Task: estimate the r2SCAN+rVV10 result for a C atom (bonded to H, N and 2 C; one of 2 alike) of intact adsorbed SiH3(NiPr2) on clean C54-TiSi$_2$(001) slab (coverage 0.64 × 10¹⁴ cm⁻²) (remark: the thin slab distorts; the surface is metastable, as it has a lower form; a bond of the surface opens).
Answer: carbon–hydrogen bond length 1.10 angstrom, carbon–nitrogen bond length 1.48 angstrom, C-C bond distance 1.53 angstrom and height above the topmost non-hydrogen atom of the adsorbate-free surface 4.4 angstrom